First-principles data

compound & case & functional & remark & result \\
\hline
clean (111) surface of copper & reaction Ru(EtCp)(NC4H4) → C11H12NRu* + H* (by C-H scission; Ru(EtCp)(NC4H4) = (ethylcyclopentadienyl)(pyrrolyl)ruthenium) at a full inhibitor layer of butanethiol (bound by BuSH → C4H9S* + ½ H2; 6.1 per nm²), surface cell area 1.48 nm², p = 10 Pa & transition-state theory on optB88-vdW//r2SCAN+rVV10 & not checked against measurements; a surface atom is drawn up, over an unknown barrier; from a constrained structure, not a true saddle; the final products' energy is unknown; with estimated vibrations & log10(r$_{net}$ / s⁻¹) per site at 150 °C, competing reactions neglected -45.4; log10(r$_{net}$ / s⁻¹) per site at 250 °C, competing reactions neglected -36.8; log10(r$_{net}$ / s⁻¹) per site at 350 °C, competing reactions neglected -30.9 \\
clean (110) surface of tungsten & trimethylaluminium adsorbed on a full inhibitor layer of aniline (bound by aniline → C6H6N* + ½ H2; 2.7 per nm²), less one molecule per cell,, 1.48 nm² periodic slab model & r2SCAN+rVV10 & - & shortest Al–W distance between the molecule and the surface (Al in the molecule, W in the surface) 2.75 Å; height of the precursor's Al relative to the undisturbed layer's topmost non-H atom -0.2 Å; q$_{Bader}$ of the adsorbed molecule -0.06 e \\
amorphous Si3N4 with 4.3 NH2 and 4.3 NH per nm² & reaction N-H* + Si(NCO)4 → N-Si(NCO)3* + HNCO, 1.16 nm² cell & HSE06-D3(BJ)//r2SCAN+rVV10 & not checked against measurements; its edge-sharing tetrahedra may be unusually reactive; one patch of a glass that a learned potential made; the slab has a lower form & energy of the adsorbed products relative to the separated reactants -1.55 eV; reaction energy to the fully separated products, referenced to the separated reactants -0.96 eV; by-product desorption energy 0.59 eV \\
pristine (100) surface of TiN & reaction ZrCp(NMe2)3 → Zr(C5H5)(NMe2)2* + NMe2* (ZrCp(NMe2)3 = (cyclopentadienyl)tris(dimethylamido)zirconium) at a full inhibitor layer of butanethiol (bound by BuSH → C4H9S* + ½ H2; 5.6 per nm²), less one molecule per cell,, surface cell area 1.78 nm², p = 10 Pa & transition-state theory on r2SCAN+rVV10 & not checked against measurements; from a constrained structure, not a true saddle; its electronic state is in doubt; the final products' energy is unknown; the inhibitors move aside, over an unknown barrier; the reference layer relaxed to a lower form; with estimated vibrations & log10(r$_{net}$ / s⁻¹) per site at 150 °C, competing reactions neglected -64.8; log10(r$_{net}$ / s⁻¹) per site at 250 °C, competing reactions neglected -53.8; log10(r$_{net}$ / s⁻¹) per site at 350 °C, competing reactions neglected -46.3 \\
amorphous SiO2 with 4.1 OH per nm² & reaction O-[C10H23Si]* + HfCp(NMe2)3 → O-Hf(C5H5)(NMe2)2* + [C10H23Si]NMe2 (HfCp(NMe2)3 = (cyclopentadienyl)tris(dimethylamido)hafnium) at a full inhibitor layer of (dimethylamino)dimethyl(octyl)silane (bound by SiMe2(nOct)(NMe2) + H* → SiC10H23* + C2H7N; 2.8 per nm²), 1.45 nm² cell & optB88-vdW//r2SCAN+rVV10 & not checked against measurements; a higher saddle may lie on the way; an unconfirmed saddle; one patch of a glass that a learned potential made; the slab has a lower form & transition-state energy relative to the separated reactants 2.34 eV; activation energy E$_a$ referenced to the adsorbed state 3.78 eV \\
clean (0001) surface of ruthenium & tricarbonyl(trimethylenemethane)ruthenium adsorbed on a full inhibitor layer of (dimethylamino)dimethyl(octyl)silane (bound by SiMe2(nOct)(NMe2) → SiC12H28N* + ½ H2; 1.9 per nm²), less one molecule per cell,, 1.57 nm² periodic slab model & r2SCAN+rVV10 & not checked against measurements; it binds more strongly between the inhibitors; the reference layer relaxed to a lower form & adsorption energy for molecular (undissociated) adsorption, negative if favorable -0.50 eV \\
a-HfO$_2$ with an OH site density of 6.7 sites/nm² & reaction HfCl4 → HfCl3* + Cl* at a full inhibitor layer of butanoic acid (bound by nPrCOOH + OH* → C4H7O2* + H2O; 5.0 per nm²), 1.19 nm² periodic slab model & r2SCAN+rVV10 & not checked against measurements; one patch of a glass that a learned potential made; the inhibitors move aside, over an unknown barrier; the top may be a constrained point on the way into the layer; the top of the way in, as none of the reaction's own was located & transition-state energy relative to the separated reactants 0.64 eV; ΔE$_{TS}$ = E$_{TS}$(with inhibitor) − E$_{TS}$(without inhibitor), best site on each surface 2.91 eV \\
amorphous WO3 with 4.1 OH per nm² (a model of tungsten's native oxide), carrying the product of O-H* + Mo(cht)(CO)3 → O-Mo(CO)3(cht·H)* & H2 adsorbed, 1.46 nm² periodic slab model & transition-state theory on HSE06-D3(BJ)//r2SCAN+rVV10 & not checked against measurements; one patch of a glass that a learned potential made; the precursor's own reaction is doubtful & Arrhenius activation energy for molecular desorption (250 °C) 0.03 eV; log10 of the rate constant for non-dissociative desorption in s⁻¹ at 150 °C 12.0; log10 of the rate constant for non-dissociative desorption in s⁻¹ at 250 °C 12.1; log10 of the rate constant for non-dissociative desorption in s⁻¹ at 350 °C 12.1; log10 of the rate constant for non-dissociative desorption in s⁻¹ at 450 °C 12.1 \\
Ru(cymene)(chd)-dosed a-TiO$_2$, 4.1 OH/nm², i.e. O-H* + Ru(cymene)(chd) → O-Ru(cymene)(chd·H)* & reaction Ru(cymene)(chd·H)* + H2 → RuH(cymene)* + chd·H2, surface cell area 1.46 nm², p = 10 Pa & transition-state theory on r2SCAN+rVV10 & not checked against measurements; a lower path may exist; an approximate top, which may be no true saddle; one patch of a glass that a learned potential made & Arrhenius parameter E$_a$ for the rate constant from the adsorbed state at 250 °C 1.04 eV; log10 of the pre-exponential factor for the reaction from the adsorbed state in s⁻¹ at 250 °C 10.5; log10 of the first-order rate constant for reaction of the adsorbed species, in s⁻¹, at 250 °C 0.5; decadic logarithm of the reverse reaction rate constant, k in s⁻¹, at 250 °C 6.0; log10 of the reactive sticking coefficient at 250 °C -12.6 \\
pristine (110) surface of NiAl & bis(ethylcyclopentadienyl)ruthenium adsorbed on a full inhibitor layer of aniline (bound by aniline → C6H6N* + ½ H2; 4.3 per nm²), less one molecule per cell,, 0.92 nm² periodic slab model & transition-state theory on optB88-vdW//r2SCAN+rVV10 & not checked against measurements; crowded by its periodic images; with estimated vibrations & Arrhenius activation energy for molecular desorption (250 °C) 0.97 eV; log10 of the rate constant for non-dissociative desorption in s⁻¹ at 150 °C 6.7; log10 of the rate constant for non-dissociative desorption in s⁻¹ at 250 °C 8.9; log10 of the rate constant for non-dissociative desorption in s⁻¹ at 350 °C 10.4 \\
bare Mo(110) & reaction MoO2Cl2 → MoO2Cl2* (between the inhibitors) at a full inhibitor layer of CF3C2H4SH (bound by CF3C2H4SH → C3H4SF3* + ½ H2; 5.9 per nm²), less one molecule per cell,, 1.54 nm² cell, gas at 10 Pa & transition-state theory on rev-vdW-DF2//r2SCAN+rVV10 & not checked against measurements; from a constrained structure, not a true saddle; the reference layer relaxed to a lower form; the top may be a constrained point on the way into the layer; with estimated vibrations & log10(r$_{net}$ / s⁻¹) per site at 250 °C, competing reactions neglected -6.0; log10(r$_{net}$ / s⁻¹) per site at 400 °C, competing reactions neglected -4.7; log10(r$_{net}$ / s⁻¹) per site at 550 °C, competing reactions neglected -3.9 \\
bare noncrystalline Al$_2$O$_3$ & tetrakis(dimethylamido)hafnium adsorbed on a full inhibitor layer of aniline (bound by aniline → C6H6N* + H*; 2.7 per nm²), 1.11 nm² periodic slab model & ωB97M-V//r2SCAN+rVV10 & not checked against measurements; one patch of a glass that a learned potential made & adsorption energy for molecular (undissociated) adsorption, negative if favorable -1.41 eV \\
clean (111) surface of rhodium & reaction [C6H6N]* + Ru(tmm)(CO)3 → [C6H6N]Ru(tmm)(CO)2* + CO (Ru(tmm)(CO)3 = tricarbonyl(trimethylenemethane)ruthenium) at a full inhibitor layer of aniline (bound by aniline → C6H6N* + ½ H2; 3.0 per nm²), 0.99 nm² periodic slab model & r2SCAN+rVV10 & an unconfirmed saddle; r2SCAN+rVV10's magnetism here may be an artefact & length of the reacting Ru–N bond in the transition-state structure 2.82 Å; length of the reacting Ru–C bond in the transition-state structure 2.59 Å \\
clean (0001) surface of cobalt & reaction Ru(chd)(CO)3 → Ru(chd)(CO)2* + CO* (Ru(chd)(CO)3 = tricarbonyl(1,3-cyclohexadiene)ruthenium), surface cell area 0.84 nm², p = 10 Pa & transition-state theory on r2SCAN+rVV10 & this method missed its lab check on sticking probabilities; a lower path may exist; a structure isn't fully relaxed & log10(r$_{net}$ / s⁻¹) per site at 150 °C, competing reactions neglected 4.2; log10(r$_{net}$ / s⁻¹) per site at 250 °C, competing reactions neglected 4.1; log10(r$_{net}$ / s⁻¹) per site at 350 °C, competing reactions neglected 4.1; log10(r$_{net}$ / s⁻¹) per site at 450 °C, competing reactions neglected 4.0 \\
amorphous Ta$_2$O$_5$ (4.7 OH nm⁻²) after the ligand exchange O-H* + RuCp2 → O-Ru(C$_5$H$_5$)* + CpH & reaction Ru(C5H5)* + H2 → RuH(C5H5)* + H* (with that H on an atom that held the fragment), surface cell area 1.27 nm², p = 10 Pa & transition-state theory on r2SCAN+rVV10 & not checked against measurements; one patch of a glass that a learned potential made; the slab has a lower form & decadic logarithm of the reverse reaction rate constant, k in s⁻¹, at 250 °C 6.4 \\
a-MoO$_3$ surface (4.1 OH nm⁻²) representing the native oxide of molybdenum & reaction O-H* + Ru(EtCp)2 → O-Ru(EtCp)* + EtCpH (Ru(EtCp)2 = bis(ethylcyclopentadienyl)ruthenium) at a full inhibitor layer of 3-hexyne (bound by hexyne + H* → C6H11*; 2.7 per nm²), less one molecule per cell,, 1.46 nm² periodic slab model & optB88-vdW//r2SCAN+rVV10 & not checked against measurements; an unconfirmed saddle; one patch of a glass that a learned potential made & transition-state energy relative to the separated reactants 0.79 eV; activation energy E$_a$ referenced to the adsorbed state 1.88 eV; ΔE$_{TS}$ = E$_{TS}$(with inhibitor) − E$_{TS}$(without inhibitor), best site on each surface 1.15 eV \\
Si(110) at 1 ML H coverage (one H on every top-layer Si) & HfCl4 adsorbed, surface cell area 1.25 nm², p = 10 Pa & transition-state theory on HSE06-D3(BJ)//r2SCAN+rVV10 & not checked against measurements & log10 of the equilibrium fractional coverage of the molecular (non-dissociated) precursor state at 250 °C, ignoring its reactions -7.9 \\
hydroxylated wurtzite ZnO(0001), with 5.6 bridging OH per nm² & reaction Mo(CO)6 → MoC6O6* (in which the surface's O-H bond parts), 1.08 nm² cell & HSE06-D3(BJ)//r2SCAN+rVV10 & r2SCAN+rVV10 missed its lab check on barriers; the polar slab has an unscreened field & activation energy E$_a$ referenced to the adsorbed state 0.30 eV; transition-state energy relative to the separated reactants -0.32 eV \\